Simulation summary

amorphous SiO2 with 4.1 Si-CH3 per nm², O atom (in CH2O2; bonded to H and C) of reacted HCOOH (turned into C2H5O2 (with CH3 from the slab, on Si)), coverage 0.69 per nm²; r²SCAN ΔSCF on r²SCAN+rVV10 geometries (remark: its lab check passed, but had no case like this; one small patch, and a learned potential made the glass; other products may be lower); O 1s XPS binding energy referred to the vacuum level of the surface before adsorption and calibrated to a single measured peak 538.19 eV; O 1s CLS relative to the substrate component 0.86 eV; O 1s initial-state shift vs. the substrate line 0.27 eV; final-state contribution to the O 1s core-level shift relative to the substrate peak 0.59 eV